Compound; Space group; Method; Remark; Energy of mixing from KNaTiO3 and AgNaTiO3 in the C2/c structure [meV/atom]
Ti2Na2AgKO6; C2; AM05; doubtful: the cell and its end members may not have kept one structure; 3.700